Calculated properties

A neutral In interstitial (In_i) in InSc6S4 [No. 11] (calculated in a cell of 44 atoms) was studied in r²SCAN, where its density of states N(E) averaged over approximately EF ± 0.4 eV equals 0.555 states/eV per atom. Within r²SCAN, Na substituting for Sn (Na_Sn) in A15 niobium-tin (x_Na = 12.5%) is found to have a density of states N(E) averaged over approximately EF ± 0.4 eV of 1.112 states/eV per atom. L12 AgPt3 was studied in r2SCAN+D3(BJ), where its density of states N(E) averaged over approximately EF ± 0.4 eV equals 0.798 states/eV per atom. A neutral In vacancy (V_In) (next to 6 In and 8 Pd) in In4Pd5Hf [No. 123] (calculated in a cell of 40 atoms) was studied in PBEsol, where its density of states N(E) averaged over approximately EF ± 0.4 eV equals 0.435 states/eV per atom. Within HSE06, Pd substituting for V in D022 VAl3 [I4/mmm] (1 in 9) is found to have a density of states N(E) averaged over approximately EF ± 0.4 eV of 0.136 states/eV per atom. Mg substituting for Li in LiO8 [P-1] (1 in 4) was studied in r2SCAN+D3(BJ) (remark: doubtful: a missing or small moment may come from starting with too little spin, or none), where its density of states N(E) averaged over approximately EF ± 0.4 eV equals 0.310 states/eV per atom. Within HISS, Al substituting for Zn (Al_Zn) (next to 5 Pd, 1 Ti and 8 Zn) in Zn3Pd2Ti [No. 99] (1-in-12 replacement) (remark: doubtful: it relaxed to a cell whose proportions differ from the given one's by over 8%) is found to have a density of states N(E) averaged over approximately EF ± 0.4 eV of 0.268 states/eV per atom, a spin polarization near the Fermi level of 2.90 %, a net magnetic moment of the simulation cell (spin only) of 5.985 μ_B and a highest spin moment of any atom of 1.300 μ_B. PtZrGe [No. 186] was studied in HSE06, where its density of states N(E) averaged over approximately EF ± 0.4 eV equals 0.203 states/eV per atom.